Calculations on substitutional B on Si sites at the MoSi2(110)/TiN(111) interface (tetragonal MoSi2, Ti-terminated TiN) (area per solute 0.71 nm², supercell with 4:9 surface cells, rotation angle 0.1°, in-plane strains in TiN of 0.9% and 0.6%) with PBEsol (remark: not checked against measurements; an idealized interface, with no sites tried inside the TiN) yield a segregation energy from a substitutional site in bulk MoSi2 (negative if bound) (most stable site) of -0.82 eV. Calculations on an O atom (bonded to 1 In, 2 Ga and 1 Zn at 1.87 to 2.30 Å) in amorphous In-Ga-Zn oxide (In:Ga:Zn = 2:2:1) (defect-free, quenched sample 3) with LAK on r²SCAN geometries (remark: such values missed their lab check; a learned potential made the glass) yield a quadrupole coupling C_Q of ¹⁷O of -2.53 MHz. With r²SCAN, we obtain for rhombohedral Pt2Te3 [#166] (crystal structure from r2SCAN) (remark: without dispersion, so weakly bound layers or chains may lie too far apart) a mean Fermi velocity of 6.21 ×10⁵ m/s. With LAK on r²SCAN geometries, we obtain for an O atom (bonded to 1 In, 2 Ga and 1 Zn; 2.94 Å from the defect) at an O vacancy holding one H (charge -1; as H on metal; the missing O was bonded to 2 In, 1 Ga and 1 Zn; nearest metals Zn at 1.9 Å, Ga at 2.0 Å, In at 2.1 Å, In at 2.4 Å and Ga at 3.4 Å) in amorphous phase of In-Ga-Zn-O with 3:1:2 cation stoichiometry (remark: such values missed their lab check; a learned potential made the glass; it may ionize in a larger cell; metals trap two of the electrons, and in HSE06 such forms are almost never as stable as charge +1) a quadrupole coupling C_Q of ¹⁷O of 2.49 MHz. With r²SCAN + Landauer transport, we obtain for the Σ21 (4-21)[11-2] symmetric tilt grain boundary in bcc Mo (remark: this method missed its lab check; may not be converged) a specific resistance of 0.964 fΩ m², a mean electron reflection probability of 53.8 % and a Landauer conductance per area of 0.5581 ×10¹⁵ S/m². Calculations on substitutional P on the Ge site complexed with a Si-site vacancy in zinc-blende Si0.5Ge0.5 [#216] (an ordered alloy, charge -1, spin 1, about C3v symmetry, nucleus: P with 3 Si at 2.30 Å, part of the defect, 3.72 Å from the atom with the most spin) with r²SCAN on HSE06 geometries (remark: the ground state is unsure) yield a net spin on the atom (in its Voronoi cell) of 0.014 electrons. With rev-vdW-DF2, we obtain for the reaction Al(C2H5)* → Al* + C2H5* on Al-terminated RuAl(100) (remark: this method puts whole depositions too far uphill) a reaction energy (each species adsorbed separately) of -0.23 eV. Calculations on one NO molecule in amorphous Si-O-C network in which 9% of the atoms are C and none are H (model stoichiometry Si42C10O64) (bottleneck of one supercell, Si6C1O5 ring, centered 1.6 Å from the nearest atom of the pristine host, shortest guest–host distance 2.27 Å for O···O) with r²SCAN+rVV10 (remark: the glass is a bond-switching model; the search can miss sites where the gas takes an electron or reacts) yield a length of the hop over the barrier of 8.1 Å, a largest net move of an atom of the glass in the hop over the barrier of 0.0 Å, a barrier of that single hop from its shallower side (at coarser settings) of 2.39 eV and a barrier of that single hop from its deeper side (at coarser settings) of 2.44 eV. With DD-PBE0, we obtain for F on O's site in amorphous In-Ga oxide (In:Ga = 3:1) (at an O site originally bonded to Ga at 1.91 Å, In at 2.20 Å, In at 2.21 Å, In at 2.33 Å) (remark: a learned potential made the glass; not checked against measurements; one site in one model) a transition level below conduction band (+1/-1) of -0.48 eV. Calculations on monoclinic AlAu [#11] with PBEsol + Boltzmann transport (remark: the same calculation in r2SCAN missed its lab check) yield a phonon-limited resistivity at 673 K (xx, along a) of 37.4 μΩ cm, a phonon-limited resistivity at 673 K (yy, along b) of 30.5 μΩ cm, a phonon-limited resistivity at 673 K (zz) of 17.0 μΩ cm, a phonon-limited resistivity at 673 K (xz) of 2.40 μΩ cm and a phonon-limited resistivity at 673 K (averaged over directions) of 25.2 μΩ cm. Calculations on free-standing monolayer 1H-MoS2 with a 21.8°, S-S-bonded 5-7 tilt boundary and one adsorbed Al atom (adsorption site, 120-atom periodic sheet) with r²SCAN+rVV10 (remark: the cell has a second, opposite boundary; the spin state depends on the k-mesh) yield a highest filled level relative to the vacuum (on the atom's side) of -5.40 eV and a lowest empty level relative to the vacuum (on the atom's side) of -5.34 eV. Calculations on the reaction CHNH* → CNH* + H* on Si-terminated hexagonal MoSi2(10-11) with harmonic transition-state theory on optB88-vdW//rev-vdW-DF2 (remark: the same calculation in rev-vdW-DF2 missed its lab check on barriers) yield a log10 of the forward rate constant in s⁻¹ (200 °C) of -1.4, a log10 of the forward rate constant in s⁻¹ (300 °C) of 1.2, a log10 of the forward rate constant in s⁻¹ (400 °C) of 3.1 and a log10 of the backward rate constant in s⁻¹ (300 °C, per site at unit coverages) of 4.1. Calculations on a Zn atom (bonded to 4 O at 1.92 to 1.97 Å) in amorphous phase of In-Ga-Zn-O with 1:1:4 cation stoichiometry (quenched structure 1, no defects) with LAK on r²SCAN geometries (remark: such values missed their lab check; a learned potential made the glass) yield a quadrupole coupling C_Q of ⁶⁷Zn of 15.5 MHz. Calculations on a substrate-free ZrO2 film 2 cation layers thick, cut parallel to the (110) plane of the tetragonal P42/nmc crystal (indexed with a = 3.6 Å, b = 3.6 Å, c = 5.2 Å, 2 × (O → 2 F) per 26 Å² surface cell on each side) with r²SCAN+rVV10 (remark: not checked against measurements; the film left that phase as it relaxed, and what it became depends on the search) yield a change from the bulk in the spacing between cation layers 1 and 2 (counted from the surface, mean of both faces) of 11.1 %. Calculations on Ru-on-Ru(0001) thermal ALD (precursor: Ru(C5H5)(CO)2(CH3), reactant: O2) (doses: 10 Pa for 2 s then 100 Pa for 10 s, with 5 s purges) with a mean-field microkinetic model on rev-vdW-DF2 (worse than guessing on published processes) (remark: this model missed its lab check; the model has no sink for the precursor's carbon, so any that stays limits growth; self-limited growth) yield a net Ru growth per cycle (300 °C) of 3.2 atoms/nm² and a net Ru growth per cycle (400 °C) of 3.3 atoms/nm². Calculations on ZrP [Fm-3m] with RPBE (remark: not checked against measurements) yield a ballistic conductance per area (across the (001) plane) of 0.683 ×10¹⁵ S/m², a ballistic conductance per area (across the (110) plane) of 0.781 ×10¹⁵ S/m², a ballistic conductance per area (across the (111) plane) of 0.827 ×10¹⁵ S/m² and a ballistic conductance per area (mean over all planes) of 0.776 ×10¹⁵ S/m².